Simulation summary

- Na2NiAlO4 (space group Imma, #74): DFT (r2SCAN) bulk modulus 153 GPa